At the PBEsol+D4 level, CsFH (space group C2/m) (remark: doubtful) shows a directionally averaged hole effective mass (harmonic mean) of 2.054 m_e.
According to PBEsol, Ga2Se2Te (space group I4_1md) (uniaxial strain ∥ [001]: -0.5%) has a strain energy per atom of 0.081 meV per atom and a uniaxial stress (tension positive) of -0.185 GPa.
At the SCAN+rVV10 level, Ba3La4O9 (space group R-3) shows a directionally averaged hole effective mass (harmonic mean) of 1.941 m_e.
According to LDA, Ba2HfO6Pt (space group Fm-3m) has a theoretical energy band gap of 1.8 eV.
According to PBEsol, AlInO6W (space group P312) (ε_biax = -2% in the (10-10) plane) (remark: without LO-TO splitting) has a top zone-centre optical mode of 858 cm^-1.
According to HSE06+D3(BJ), SSbYZn (space group R-3m) has a volume per atom of 23 Å3/atom.
At the r²SCAN level, AlBa2In3Se4Te4 (space group Pm) shows an electron band mass of 0.42 m_e.
According to HISS, Al3BN2P2 (space group P-4m2) has a ΘD (elastic) of 862.5 K.
At the HSE06 level, CsPSSe2 (space group Immm) shows a theoretical energy band gap of 2.4 eV.
According to GFN1-xTB (tight binding), w-boron nitride (space group P6_3mc) has an energy per atom referenced to the P63/mmc structure of -92.73 meV per atom.
According to HSEsol, Sc2MgSi2 (space group P4/mbm) (on the lattice of Sc2AlSi2) has a theoretical energy band gap of 0.0 eV.
According to PBEsol, HfMo2SiC4 (space group P3m1) has a near-Fermi-level density of states (DOS, window half-width ≈ 0.2 eV) of 0.225 states/eV per atom, a GH of 51.37 GPa, an E_Hill of 142.2 GPa, an elastic stiffness c11 of 298.4 GPa, an elastic stiffness c12 of 195.6 GPa and an elastic stiffness c13 of 150.6 GPa.
At the PBEsol+DMFT level, Ca2Co3Cu (space group R-3m) shows a maximum long-time d-shell magnetic moment in the paramagnetic phase of 0.843 μB, a max. d-shell μ_inst of 1.551 μB and a quasi-particle mass in units of the bare band mass of 2.958.
At the HSE06 level, Mg5Se4Te (space group R3m) shows a volume per atom of 28 Å3/atom.
At the r²SCAN level, O6Pt2Ti (space group P-31m) shows a ΔEf of -1.5 eV atom⁻¹.
According to MACE-MPA-0 (machine-learned potential), AuO2Pd (space group P2/m) has a volume per atom of 14 Å3/atom.
According to HSE06, Mo2PdTi3 (space group P4/mmm) (remark: doubtful: it includes the strain energy of another functional's geometry) has a ΔEf of -0.3 eV atom⁻¹.
According to PBEsol, MgMnO3 (space group R-3) (remark: not the ground state; without LO-TO splitting) has a top zone-centre optical mode of 679 cm^-1.
At the r²SCAN level, BeCdHgTe3 (space group P3m1) shows a volume per atom of 31 Å3/atom.
At the PBEsol level, AsAu4Ca4P3 (space group Imm2) shows a density of 7.484 g/cc, an average nearest-neighbor distance ⟨dNN⟩ of 2.668 Å, a unit cell dimension a of 4.275 Å, a length of lattice vector b of 15.67 Å, a cell parameter along the c axis of 7.393 Å and an avg. distance from As to its 3 NNs of 2.527 Å.
At the r²SCAN level, NbWMo4 (space group Cmm2) shows a near-Fermi-level density of states (DOS, window half-width ≈ 0.2 eV) of 0.489 states/eV per atom.
At the r²SCAN level, AlN7Sc6 (space group Immm) shows a directionally averaged hole effective mass (harmonic mean) of 0.371 m_e.
At the PBEsol level, As2MgO6 (space group C2/m) (lattice parameters set to MgV2O6 values) shows a lowest optical phonon frequency at Γ (imaginary shown as negative) of 96.04 cm^-1, an ε∞ (isotropic average) of 3.635 and a static refractive index n(0) averaged over directions of 1.907.
At the BLYP level, AgCuY2 (space group Amm2) shows a near-Fermi-level density of states (DOS, window half-width ≈ 0.2 eV) of 0.892 states/eV per atom and an average vF of 3.086 10⁵ m/s.